Compound	Symmetry	System	Theory	Calculated minimum direct band gap [eV]
BiIrS	P2_13	-	PBEsol	1.051
AlB4N5	Imm2	at 12 GPa	PBEsol	3.060
GeSi4C5	P3m1	on the lattice of SnSi4C5	HSE06	3.858
GaPdZrLi	F-43m	on the lattice of LiZrPdAl	PBEsol	1.191